First-principles data

Formula; Space group; Functional; Remark; Result
Cs2NiH6; Fm-3m; r2SCAN+rVV10; -; net magnetic moment 0.00 μB per atom
LiBaLaCl6; P3; HSE06; -; calculated least direct gap 6.01 eV
beta-SbO2; C2/c; the Bethe-Salpeter equation (on r2SCAN's bands); -; "binding energy of the lowest singlet exciton by the Bethe-Salpeter equation 0.332 eV; height of the first bright exciton above the lowest singlet 318 meV; height of the lowest singlet exciton above the lowest triplet 56.1 meV"
RbAuBr3; C2/m; HSE06; -; calculated band gap 0.85 eV
La2IrIn8; P4/mmm; r2SCAN; -; net magnetic moment 0.00 μB per atom
LiTi2Al5; P4/mmm; r2SCAN; -; formation energy -0.38 eV per atom
PbZnGeSe4; I222; r2SCAN; -; formation energy -0.53 eV per atom
Ba3Mg3CuHg2; P-62m; PBEsol, at 300 K with vibrations; -; volume at 300 K with vibrations by PBEsol 30.72 Å³ per atom
Mg2Zn2Mo5N9; P3m1; r2SCAN; -; formation energy -0.70 eV per atom
Nb2BAs; P6_3/mmc; PBEsol; -; net magnetic moment 0.00 μB per atom
BiInF6; R-3; HSE06; -; calculated band gap 5.77 eV
sodium dithiophosphate; Cm; HSE06; -; calculated band gap 4.64 eV
KCd2; Imma; r2SCAN; -; formation energy -0.09 eV per atom
Li5Sb4; I4/mmm; r2SCAN+rVV10, from the optical spectrum; -; plasma energy of the free electrons 7.57 eV
Rb2HgO2; I4/mmm; a calculation of effective masses (r2SCAN on HSE06's structure, without spin-orbit coupling); -; "hole mass in the lightest direction 3.05 mₑ; hole mass in the heaviest direction 8.30 mₑ; holes' distance to the next band at their edge 0.00 eV; electrons' least distance to the next band, among the states near their edge 1.66 eV; holes' least distance to the next band, among the states near their edge 0.00 eV"
Ag2HgF4; P4_32_12; r2SCAN+rVV10 with independent particles and HSE06's gap, where absorption reaches 1 per μm; 0.55 eV above the gap; photon energy at which absorption reaches 1 per μm 2.17 eV
TiVSi4; F222; r2SCAN; -; net magnetic moment 0.00 μB per atom
K4O(O2); C2/m; r2SCAN+rVV10; -; formation energy -1.21 eV per atom
KTl2ScCl6; Fm-3m; r2SCAN; -; "density-of-states mass of the holes 11.407 mₑ; holes' distance to the next band at their edge 0.29 eV; ratio of the heavier carrier's mean mass to the lighter one's 2.22; mean mass of the heavier carrier 2.75 mₑ"
defect chalcopyrite HgGa2Se4; I-4; r2SCAN; -; "hole mass in the heaviest direction 0.84 mₑ; holes' distance to the next band at their edge 0.00 eV; electrons' least distance to the next band, among the states near their edge 1.68 eV; holes' least distance to the next band, among the states near their edge 0.00 eV; distance from the electrons' edge to the other spin's 0.00 eV; distance from the holes' edge to the other spin's 0.00 eV"
titanium(III) oxide; P-4m2; r2SCAN+rVV10; -; "largest atomic moment 0.27 μB; magnetisation 0.00 T; size of the spin polarisation at Fermi level 0.0 %; lead of parallel spins over the best other order -7 meV per magnetic atom"
TiSi3Se4S4; P-4; vdW-DF-cx; -; "density 3.34 g/cm³; energy above competing phases 107 meV/atom"
ordered Ba0.5Sr0.5Ga2; P6/mmm; linear response in PBEsol; -; electron-phonon coupling λ 0.52
NaAcO; P4/nmm; r2SCAN; -; net magnetic moment 0.00 μB per atom